{"formula": "amorphous In-Zn oxide (In:Zn = 1:5)", "case": "In atom (bonded to 5 O at 2.11 to 2.29 Å), defect-free, quenched sample 2", "xc": "r2SCAN with semicore states", "remark": "such values missed their lab check, which had only other elements; a learned potential made the glass", "quadrupole coupling C_Q of ¹¹⁵In [MHz]": 186}
{"formula": "W (110), bare", "case": "reaction Mo(NMe2)4 → Mo(NMe2)3* + NMe2* (Mo(NMe2)4 = tetrakis(dimethylamido)molybdenum) at a full inhibitor layer of (dimethylamino)trimethylsilane (bound by SiMe3(NMe2) → SiC5H14N* + ½ H2; 2.0 per nm²), less one molecule per cell,, cell footprint 1.48 nm², gas pressure set to 10 Pa", "xc": "transition-state theory on optB88-vdW//r2SCAN+rVV10", "remark": "not checked against measurements; with estimated vibrations", "Arrhenius activation energy of the reaction from the adsorbed state (250 °C) [eV]": 0.79, "log10 of the rate constant of the reaction from the adsorbed state in s⁻¹ (250 °C)": 5.5, "log10 of the reverse rate constant in s⁻¹ (250 °C)": 8.4, "log10 of the forward rate per site in s⁻¹, ignoring the reverse reaction (250 °C)": 4.1}